Calculations on MnF3 (Pbam) with r²SCAN+U (remark: has imaginary modes) yield a minimum phonon frequency (negative if imaginary) of -284 1/cm.
Calculations on gamma-lithium iron(III) oxide (at 300 K) with r²SCAN+U yield a median heat-carrier MFP of 87 nm, a median vg of heat-carrying phonons of 4.7 km/s and a τ_median of heat-conducting phonons of 21 ps.
With DFT-r2SCAN, we obtain for Y2SiO4(CO3) (P-1) (at 600 K) a grain-interior phonon thermal conductivity parallel to a at 100 nm grain size of 2.4 W/m-K, a κL ∥ b (within one 100 nm grain) of 2.1 W/m-K and an intragrain lattice thermal conductivity along c for a grain size of 100 nm of 1.9 W/m-K.
With HSE06 with spin–orbit coupling, we obtain for holes in silver orthoarsenate (C2/c, No. 15) a maximum PF/τ at room temperature of 11 ×10¹⁰ W/(m K² s), a maximum PF/τ at 600 K of 18 ×10¹⁰ W/(m K² s) and a maximum PF/τ at 900 K of 21 ×10¹⁰ W/(m K² s).
With DFT-r2SCAN, we obtain for LaYSb₂O₈ (I4̄, No. 82) an elastic modulus c16 of 34.8 GPa.
With DFT-r2SCAN, we obtain for Ba₃ZnTiWO₉ (P6₃mc, No. 186) (at 300 K) a cubic anharmonicity of the forces at classical thermal amplitudes as a percentage of the harmonic term of 16, a percent of heat-carrying phonon scattering due to four-phonon processes of 9 and a percentage of lattice thermal conductivity from wave-like tunnelling of 21.
Calculations on Mg₂Zn₃SeS₄ (I4̄m2, No. 119) with DFT-r2SCAN yield a volume of 21.4 Å³/atom.
Calculations on tremolite (Ca₂Mg₅Si₈O₂₂(OH)₂) with DFT-r2SCAN yield a H a-axis RMS displacement at 298 K of 0.111 angstrom, a root-mean-square displacement of hydrogen atoms along b at 298 K of 0.183 angstrom, an rms displacement of H along c at 298 K of 0.184 angstrom, a Si a-axis RMS displacement at 298 K of 0.064 angstrom, a root-mean-square displacement of silicon atoms along b at 298 K of 0.064 angstrom and an rms displacement of Si along c at 298 K of 0.060 angstrom.
With HSE06 with spin–orbit coupling, we obtain for holes in NbO2 (C2/m) a thermoelectric power at 900 K and a carrier density of 1e+18 cm⁻³ of -130 μV K⁻¹, a thermoelectric power at 900 K and a carrier density of 1e+19 cm⁻³ of -118 μV K⁻¹, a thermoelectric power at 900 K and a carrier density of 1e+20 cm⁻³ of 15 μV K⁻¹ and a thermoelectric power at 900 K and a carrier density of 1e+21 cm⁻³ of 169 μV K⁻¹.
With DFT-r2SCAN, we obtain for CaRuO4 (P-1) an upper limit of the phonon spectrum of 855 1/cm, a ⟨ωph⟩ of 357 1/cm, a Debye temperature from the mean lattice vibrational frequency of 685 K, a width of the widest forbidden frequency range between phonon bands of 240 1/cm, a zero-point energy of 66.4 meV/atom and a cV(298 K) of 0.559 J/(g K).
With HSE06 with spin–orbit coupling, we obtain for electrons in bismuth diselenide (C2/m, No. 12) a thermoelectric power at room temperature and a carrier density of 1e+18 cm⁻³ of -317 μV K⁻¹, a thermoelectric power at room temperature and a carrier density of 1e+19 cm⁻³ of -147 μV K⁻¹, a thermoelectric power at room temperature and a carrier density of 1e+20 cm⁻³ of -91 μV K⁻¹ and a thermoelectric power at room temperature and a carrier density of 1e+21 cm⁻³ of -31 μV K⁻¹.
Calculations on tungsten sulfoselenide (P3̄m1, No. 164) (at 300 K) with r²SCAN+rVV10 yield a cubic anharmonicity of the forces at classical thermal amplitudes as a percentage of the harmonic term of 11, a percent of heat-carrying phonon scattering due to four-phonon processes of 2 and a percentage of lattice thermal conductivity from wave-like tunnelling of 0.00.
Calculations on Y₂Pd₂O₅ (P4₂/m, No. 84) (at 600 K) with DFT-r2SCAN yield an a-axis lattice thermal conductivity of 3.2 W/m-K, a κ_lat (b axis) of 3.2 W/m-K and a κL along c of 4.4 W/m-K.
With HSE06 with spin–orbit coupling, we obtain for holes in cesium fluoroborate (Pnma, No. 62) (remark: The holes are so heavy that they may hop rather than move in bands, which the calculation assumes) a thermoelectric power at 600 K and a carrier density of 1e+18 cm⁻³ of 875 μV K⁻¹, a thermoelectric power at 600 K and a carrier density of 1e+19 cm⁻³ of 676 μV K⁻¹, a thermoelectric power at 600 K and a carrier density of 1e+20 cm⁻³ of 478 μV K⁻¹ and a thermoelectric power at 600 K and a carrier density of 1e+21 cm⁻³ of 280 μV K⁻¹.
With r²SCAN+rVV10, we obtain for Nb(S₂)(P₂S₆) (Cmce, No. 64) (at 300 K) a grain-interior phonon thermal conductivity parallel to a at 100 nm grain size of 2.5 W/m-K, a κL ∥ b (within one 100 nm grain) of 1.4 W/m-K and an intragrain lattice thermal conductivity along c for a grain size of 100 nm of 0.43 W/m-K.
Calculations on C₆H₁₆Cl₂N₂O₃ (P2₁, No. 4) with r²SCAN+rVV10 and r²SCAN (remark: signs depend on the cell's orientation) yield a piezoelectric polarisation per unit strain, e34 of 0.02 C m⁻² and a piezoelectric polarisation per unit strain, e36 of 0.02 C m⁻².
With DFT-r2SCAN, we obtain for AgGa₅Se₈ (C2, No. 5) a cV(298 K) of 0.304 J/(g K).
Calculations on YAgW2O8 (C2/m) with DFT-r2SCAN yield an electronic dielectric constant of 4.46, an ε_ion of 11.0, an index of refraction of 2.11, a birefringence δ of 0.118, a sub-bandgap reflectance of 0.128 and an electronic polarisability of 19.5 Å³ per formula unit.
With DFT-r2SCAN, we obtain for KZn(BH₄)₃ (R3, No. 146) an electronic dielectric constant of 2.25, an ε_ion of 3.09, an index of refraction of 1.50, a birefringence δ of 0.082, a sub-bandgap reflectance of 0.040 and an electronic polarisability of 13.7 Å³ per formula unit.
Calculations on electrons in CaSn2S3 (I4/mmm) with HSE06 with spin–orbit coupling yield a thermoelectric power at room temperature and a carrier density of 1e+18 cm⁻³ of -470 μV K⁻¹, a thermoelectric power at room temperature and a carrier density of 1e+19 cm⁻³ of -272 μV K⁻¹, a thermoelectric power at room temperature and a carrier density of 1e+20 cm⁻³ of -87 μV K⁻¹ and a thermoelectric power at room temperature and a carrier density of 1e+21 cm⁻³ of -27 μV K⁻¹.
With r²SCAN with spin–orbit coupling, we obtain for electrons in Sn₃Se₂S₂ (C2/m, No. 12) (remark: The undoped crystal's own electrons and holes change the coefficient by 10 μV/K or more up to 10¹⁸ per cm³ at 600 K and up to 10¹⁹ at 900 K, and the second set's often at heavier doping and lower temperature too. Those values hang on the gap, and on giving electrons and holes the same relaxation time. r2SCAN usually makes a gap too narrow. HSE06 gives these bands a gap of 0.94 eV) a thermoelectric power at 900 K and a carrier density of 1e+18 cm⁻³ of -264 μV K⁻¹, a thermoelectric power at 900 K and a carrier density of 1e+19 cm⁻³ of -344 μV K⁻¹, a thermoelectric power at 900 K and a carrier density of 1e+20 cm⁻³ of -186 μV K⁻¹ and a thermoelectric power at 900 K and a carrier density of 1e+21 cm⁻³ of -94 μV K⁻¹.
Calculations on holes in indium sesquioxide (Pnma, No. 62) with r²SCAN with spin–orbit coupling (remark: The undoped crystal's own electrons and holes change the coefficient by 10 μV/K or more up to 10¹⁸ per cm³ at 600 K and up to 10¹⁹ at 900 K, and the second set's often at heavier doping and lower temperature too. Those values, of which some even have their sign reversed, hang on the gap, and on giving electrons and holes the same relaxation time. r2SCAN usually makes a gap too narrow. HSE06 gives these bands a gap of 1.68 eV) yield a thermoelectric power at 900 K and a carrier density of 1e+18 cm⁻³ of -393 μV K⁻¹, a thermoelectric power at 900 K and a carrier density of 1e+19 cm⁻³ of 510 μV K⁻¹, a thermoelectric power at 900 K and a carrier density of 1e+20 cm⁻³ of 479 μV K⁻¹ and a thermoelectric power at 900 K and a carrier density of 1e+21 cm⁻³ of 285 μV K⁻¹.
Calculations on NaTiO(PO4) (P21/c) with DFT-r2SCAN yield an average on-site IFC (Na) of 56 N/m, an average on-site IFC (Ti) of 380 N/m, an average on-site IFC (P) of 963 N/m and an average on-site IFC (O) of 316 N/m.
With r²SCAN+U, we obtain for MnTa2O6 (Pbcn) a net magnetization of 0.00 Bohr magnetons per atom.